At the HSE06@PBE level, SiGe [P21/m] (under +2% of biaxial strain in the (001) plane ({110} on the underlying cubic axes)) shows a calculated maximum bandgap in the neighbourhood of the Fermi energy of 0.906 eV and a calculated HOMO-LUMO energy gap ΔEHL of 0.906 eV. Experiment gives Si0.5Ge0.5 (alloy, amorphous) an optical gap of 1.43 eV (film, hydrogenated a-Si,Ge:H, about 50 at.% Ge, magnetron sputtered, Tauc plot). According to r²SCAN, Se incorporated on the N sublattice (site 4 of 4) in ScInN₂ [P2/m] (with 16.7% selenium) has a lattice parameter a of 6.321 Å, a lattice parameter b of 3.293 Å, a cell length c of 8.324 Å, a doped-site bond distance d_avg, averaged over the 6 nearest neighbours of 2.742 Å and a per-atom volume change ΔV/V0 of 18.80 %. At the PBEsol level, a freestanding sheet of CdTiCl₆ shows an electron affinity χ of 5.74 eV. At the PBEsol level, magnesium silicon arsenide [R3̄m] shows a lattice parameter a of 3.627 Å and a cell length c of 19.67 Å. At the vdW-DF-cx level, the (100) surface plane of iron diboride [Pnma] (4.8-Å-thick slab) shows a VBM depth below vacuum of 5.49 eV. According to PBE, neutral H in an interstitial position in θ-Al₂Cu (24-atom host supercell) has a max. displacement of host atoms of 0.292 Å. According to r2SCAN0, the (110) surface plane of zinc-blende aluminum phosphide [F4̄3m] (15.5-Å-thick slab) has a calculated electronic band gap of 2.77 eV. Experimentally, bulk AlP (cubic, F-43m) has a band gap of 2.42 eV. According to PET-MAD-S 1.6 (machine-learned potential), CaHgAs [P6̄2m] has a largest normal-mode wavenumber at the simulation cell's Brillouin-zone center of 179.9 cm^-1. According to r²SCAN, Li6SbBi [R-3m] (under -0.5% of biaxial strain in the (0001) plane ({111} on the underlying cubic axes)) has a calculated maximum bandgap in the neighbourhood of the Fermi energy of 0.894 eV and a calculated HOMO-LUMO energy gap ΔEHL of 0.894 eV. At the PBE level, a freestanding sheet of arsenic trisulfide shows an electron affinity χ of 3.74 eV. According to LDA, the (100) surface of CoNiCu [C2/m] (12.2 Å film) has a density of electronic states g(E) within roughly 0.2 eV on either side of the Fermi level of 1.186 states/eV per atom, a spin polarization around the Fermi energy of -67.27 % and a largest on-site spin moment of 1.628 μ_B. At the MACE-MPA-0 (machine-learned potential) level, the (010) surface plane of silver(II,III) oxide [P2₁/c] (13.9-Å-thick slab) shows a specific surface energy of 0.74 J/m². According to HSE06, Cu₂AlGaS₄ [P3̄m1] has a calculated maximum bandgap in the neighbourhood of the Fermi energy of 1.927 eV and a calculated HOMO-LUMO energy gap ΔEHL of 1.927 eV. According to PBE, zinc metatitanate [C2/m] has a harmonic mean of the directional hole effective masses of 0.842 m_e, a G_VRH of 72.64 GPa, an aggregate Young's modulus Y (VRH) of 183.4 GPa and a largest normal-mode wavenumber at the simulation cell's Brillouin-zone center of 732.5 cm^-1. At the PET-OMat-S+D3(BJ) (machine-learned potential) level, InGaScN₃ [P2₁] shows a ΔEf of -0.79 eV atom⁻¹. According to PBE, the (001) surface plane of Ni₃Cd₂Sn₂ [C2/m] (14.7-Å-thick slab) has a density of electronic states g(E) within roughly 0.2 eV on either side of the Fermi level of 0.679 states/eV per atom. At the r²SCAN level, In substituting for Si in Ge3Si [P-4m2] (1 in 16) shows a calculated maximum bandgap in the neighbourhood of the Fermi energy of 0.429 eV and a calculated HOMO-LUMO energy gap ΔEHL of 0.000 eV. According to PBEsol, the (110) surface plane of PtNiGeSi [P4mm] (7.0-Å-thick slab) has a ⟨dNN⟩ of 2.413 Å, a distance between the top and bottom atomic planes of the slab of 4.801 Å and a smallest interatomic separation of 2.361 Å. At the PBE+D3(BJ) level, the (100) surface plane of alpha-cadmium sulfate (16.4-Å-thick slab) shows a VBM depth below vacuum of 7.33 eV. At the LDA level, Ga₂Al₂P₃N [I4̄2m] shows a V/N of 17.1 A^3/atom. According to r2SCAN+D3(BJ), K₂SeBr₃Cl₃ [R3̄m] (remark: doubtful) has a harmonic mean of the directional hole effective masses of 1.426 m_e. At the PBE level, TiZr₂SnS₈ [C2/m] (remark: doubtful: it includes the strain energy of another functional's geometry) shows a mixing energy relative to TiSn₃S₈ and TiZr₃S₈ in the R3̄m structure of 30.80 meV atom⁻¹. According to PBEsol, a neutral Pt vacancy defect in PtSeTe [P3m1] (27-atom host supercell) has a mean outward relaxation of the nearest neighbours around the defect of 0.206 Å and a max. displacement of host atoms of 0.359 Å. According to PBEsol, a thin (101̄0)-oriented layer of tantalum hemicarbide (around 8 angstroms thick, outermost tantalum swapped out for tungsten) has a vacuum work function of 4.12 eV.